Computed values

Compound & Space group & Theory & Density of states within about 0.2 eV of the Fermi level [states/eV per atom] & Mean Fermi velocity [10⁵ m/s] \\
\hline
AgAsSe2 & R-3m & GGA-PBEsol & 0.167 & 5.280 \\